[PBE+U] Ba2EuGa2Al3 in P63/mmc, No. 194: maximum site-projected spin moment = 6.770 μB
[PBE+U] Sc2V3BiO9 in Cmc21, No. 36: maximum site-projected spin moment = 1.850 μB
[r2SCAN meta-GGA] CoAs3O9 in Cc: maximum site-projected spin moment = 3.090 μB
[r2SCAN meta-GGA] Ba2VOF6 in Cc: maximum site-projected spin moment = 1.040 μB
[GGA-PBEsol] GdGa2AlO6 in Cm: maximum site-projected spin moment = 6.769 μB
[PW91] WTi3O8 in C222, +1.5% biaxial strain in the (010) plane: maximum site-projected spin moment = 0.322 μB
[PBE+U] Sr2Cr3MnO8 in P21, No. 4: maximum site-projected spin moment = 4.540 μB
[PBE+U] Sr4Ni6WO16 in Fmm2, No. 42: maximum site-projected spin moment = 2.040 μB